HSE06 run on Sc5Sb4Se [Immm] finished: density of states within about 0.4 eV of the Fermi energy = 0.227 states/eV per atom
PBEsol run on Hf₃ZnGa₃ [No. 12] finished: average volume per atom = 17.4 Å^3/atom
HSEsol run on CsCl-type ThSe, (110) face, 20.4 Å thick film finished: density of states within about 0.2 eV of the Fermi energy = 0.626 states/eV per atom
MACE-MPA-0 (machine-learned potential) run on Y₄InSe₃ [No. 139], neutral vacant In site (Va_In), pure-element reservoirs, 32-atom supercell finished: E_f = 1.30 eV